DFT results

r2SCAN gives Rb_Cs in CsCd4As3 (P4/mmm) (1 of 4 replaced) a calculated maximum bandgap in the neighbourhood of the Fermi energy of 0.580 eV and a calculated energy gap between occupied and unoccupied states of 0.580 eV.

PBEsol gives V_Cd⁰ in CdZrN2 (R-3m) (28-atom supercell, referenced to the pure elements) a ΔEf of 2.27 eV.

rSCAN gives CsSrBr3 (Pnma) (remark: doubtful: it includes the strain energy of another functional's geometry) a formation enthalpy of -2.38 eV/atom.

PBEsol predicts that the (010) surface of InSc2N3 (Immm) (4.5 Å film) has an EA of 2.75 eV.